compound  symmetry  functional  result  experiment
cubic Ge₁₂Si₅  Fd-3m, no. 227  HSE06 hybrid DFT  calculated direct gap E_g^dir 1.52 eV; bandgap calculated with spin–orbit coupling (SOC) 1.51 eV; D_calc 3.91 g/cm³; E_compound − E_competing phases 42 meV/atom  -
wurtzite AlSb  P63mc  HSE06 hybrid DFT  calculated direct gap E_g^dir 1.63 eV; bandgap calculated with spin–orbit coupling (SOC) 1.40 eV  AlSb (cubic): smallest direct gap 2.3 eV (4.2 K, at the Γ point); AlSb (sphalerite, F-43m): band gap 1.58 eV (300 K, indirect)
rhombohedral As₃Ga₃MgTe  R3m, no. 160  HSE06 hybrid DFT  calculated direct gap E_g^dir 1.13 eV; bandgap calculated with spin–orbit coupling (SOC) 0.96 eV  -
Ba2InSbO6  Fm-3m  HSE06 hybrid DFT  calculated direct gap E_g^dir 2.59 eV  -
monoclinic C₂H₆ON₂  P2₁/c, no. 14  HSE06 hybrid DFT  calculated direct gap E_g^dir 6.76 eV  -
orthorhombic Bi₂HgO₂SSe  Pmm2, no. 25  HSE06 hybrid DFT  calculated direct gap E_g^dir 1.85 eV  -
rhombohedral CaNi₃O₇  R-3, no. 148  r²SCANh  calculated direct gap E_g^dir 2.29 eV; D_calc 4.47 g/cm³; E_compound − E_competing phases 84 meV/atom  -
Ca2MgMoO6  P21/c  HSE06 hybrid DFT  calculated direct gap E_g^dir 4.03 eV; bandgap calculated with spin–orbit coupling (SOC) 3.93 eV  -